First-principles data

According to PBEsol, ZrTaSi (space group No. 129) has a lowest optical phonon at the zone centre (negative if imaginary) of 132.2 cm⁻¹.
At the PBEsol level, tin-site palladium in Ti2Sn (space group No. 194) (substituted fraction x = 1/12) shows a density of states within about 0.4 eV of the Fermi level of 1.018 states/eV per atom.
At the PBEsol level, palladium-site copper in Zr2PtPdAl2 (space group No. 187) (substituted fraction x = 1/6) (remark: doubtful) shows a substitution energy of 1.21 eV.
At the HISS level, zinc-blende InSb (space group F-43m) shows a calculated widest gap near the Fermi level of 0.614 eV and a calculated gap between filled and empty levels of 0.614 eV. In the lab, it shows a band gap of 0.18 eV (sphalerite, at Γ).